Simulation summary

heavily silicon-doped InAlP$_{2}$ (P-4m2) with 12.5% aluminum-site substitution (1.4×10²¹ cm⁻³), non-SOC calculation, ordered alloy host at its undoped r2SCAN lattice constants, periodic neutral impurity array
functional: DFT-r2SCAN
remark: the same calculation in HSE06 missed its lab check; the sampled k-points may miss some valleys
electron optical effective mass (undoped host, same electron concentration, jellium background): 0.445 m_e
bare plasma energy of the jellium-doped host at the same electron density: 2.05 eV

F-43m SiGe containing 7.3×10²⁰ cm⁻³ of Be_Si defects (3.12% of Si sites), non-SOC calculation, ordered alloy host at its undoped r2SCAN lattice constants, periodic neutral impurity array
functional: HSE06 on r2SCAN geometries
remark: this method missed its lab check
optical effective mass of the undoped host at the same hole concentration in the rigid-band approximation: 0.349 m_e
unscreened plasma energy of the undoped host in the rigid-band approximation at the same hole concentration: 2.41 eV